{"formula": "BaRu2S4O2", "sg": "C2", "xc": "DFT-PBEsol", "ΔH_f [eV/atom]": -0.89}